With learned potential, on a structure that it relaxed and DFT didn't, we obtain for the (100) surface plane of tetragonal BaIrGe3 [I4mm, No. 107] a ML-potential ΔE_ads(CO) on the ML-relaxed, not DFT-relaxed, structure of -1.78 eV. Calculations on the (0001) surface plane of trigonal RhPd4Ga2Al4 [P-3m1, No. 164] (slab: large) with learned potential, on a structure that it relaxed and DFT didn't yield a ML-potential ΔE_ads(CO) on the ML-relaxed, not DFT-relaxed, structure of -0.25 eV. Calculations on the (100) surface plane of A15 Mo3Ge with learned potential, on a structure that it relaxed and DFT didn't yield a ML-potential ΔE_ads(CO) on the ML-relaxed, not DFT-relaxed, structure of -1.59 eV. With learned potential, on a structure that it relaxed and DFT didn't, we obtain for the (001) surface plane of orthorhombic TiRh3Al2 [Cmmm, No. 65] a ML-potential ΔE_ads(CO) on the ML-relaxed, not DFT-relaxed, structure of -0.99 eV.